Calculated properties

| Formula | Symmetry | Method | Remark | Result |
|---|---|---|---|---|
| Ti$_{2}$ZrNi | P4/mmm, No. 123 | PBEsol | - | electronic density of states near the Fermi level (within about 0.2 eV) 0.916 states/eV per atom; Fermi velocity averaged over the Fermi surface 2.876 10⁵ m/s; G$_{H}$ 56.35 GPa; E$_{VRH}$ 147.7 GPa; elastic stiffness coefficient c$_{11}$ 216.6 GPa; elastic stiffness coefficient c$_{12}$ 84.69 GPa |
| Sr5Al | R32 | LDA | doubtful: the average over energy may be far from the value at the Fermi level itself, and can even change the other way | electronic density of states near the Fermi level (within about 0.2 eV) 1.321 states/eV per atom |